orthorhombic AuNa3Sr (Cmcm)
functional: r²SCAN+rVV10
atomic volume: 34.5 Å3/atom

HfNiBe (P-6m2)
functional: DFT-LDA
atomic volume: 12.9 Å3/atom

rhombohedral Br3Rb (R-3m)
functional: r²SCAN+rVV10
ΔEf: -1.03 eV/atom
observed: Br3Rb (Pnma): formation enthalpy = -100 kcal/mol (298 K)

orthorhombic As2Ba2Cd (Cmc21)
functional: r2SCAN meta-GGA
ion-clamped dielectric constant: 9.45

orthorhombic BiCaLi (Pnma)
functional: r²SCAN+rVV10
ΔEf: -0.97 eV/atom

LiTbMnN2 (P3m1)
functional: r2SCAN meta-GGA
atomic volume: 11.9 Å3/atom

RbAt (Fm-3m)
functional: r²SCAN+rVV10
atomic volume: 52.1 Å3/atom

rhombohedral AlMgO4Sc (R3m)
functional: r2SCAN meta-GGA
εs: 12.1